Computed values

DFT-r2SCAN gives Ba1 Bi1 K1 [F-43m] a volume of 48.9 A^3/atom.